First-principles data

orthorhombic MgCs$_{2}$Si in Cmcm, #63 / PBEsol+D3(BJ) / calculated direct band gap 0.218 eV
orthorhombic InTlNa$_{2}$Br$_{4}$ in Imma, #74 / DFT-r2SCAN (remark: doubtful: it includes the strain energy of another functional's geometry) / ΔE$_{f}$ -1.40 eV per atom
tetragonal Cu$_{3}$CoSc$_{4}$ in P4/mmm, #123 / DFT-PBEsol / net magnetization 0.04 Bohr magnetons per atom
monoclinic Mo$_{2}$CoSi$_{2}$ in C2/m, #12 / r2SCAN+rVV10 / D(E) averaged from about 0.2 eV below to about 0.2 eV above E$_{F}$ 0.630 states/eV per atom
trigonal CoRu$_{7}$W$_{2}$ in P3m1, #156, shear strain of +4.5% between the [1$\bar{1}$00] and [0001] directions / DFT-HSE06 (remark: doubtful: the cells may be in different spin or electronic states, so their differences needn't come from the stated change) / net magnetization 0.17 Bohr magnetons per atom
rhombohedral Mo$_{3}$Hf$_{2}$ in R$\bar{3}$m, #166 / MACE-MPA-0 (machine-learned potential) / cell volume per atom 17.8 Å^3/atom
tetragonal Zn$_{4}$Cu$_{3}$Mn in P4/mmm, #123 / DFT-PBEsol / net magnetization 0.33 Bohr magnetons per atom
orthorhombic ordered Si$_{0.5}$Ge$_{0.25}$Sn$_{0.25}$ in Pmm2, #25, ε$_{biax}$ = +1.5% in the (001) plane / DFT (LDA) (remark: without LO-TO splitting) / highest phonon wavenumber at q = 0 (without LO–TO splitting) 435 cm^-1